Calculated properties

triclinic cesium mercury iodide Cs2Hg3I8 (P1, #1), selenium at the iodine position (site 4 of 5), 1 in every 16 substituted | TM | calculated max. energy gap near E_F: 1.355 eV | calculated E_LUMO − E_HOMO: 0.314 eV
weberite-type Na2Te2O7, chlorine at the oxygen position (3-fold site), 1 in every 28 substituted | hybrid DFT (HSE06) | calculated max. energy gap near E_F: 1.828 eV | calculated E_LUMO − E_HOMO: 0.000 eV
K2ScTlCl6 (R3) | hybrid DFT (HSE06) | calculated max. energy gap near E_F: 4.768 eV | calculated E_LUMO − E_HOMO: 4.768 eV
monoclinic In5Al2As6Sb (Cm, #8), neutral arsenic on the aluminum site (next to 4 As), 28-atom supercell | PBE0 | calculated max. energy gap near E_F: 0.697 eV | calculated E_LUMO − E_HOMO: 0.697 eV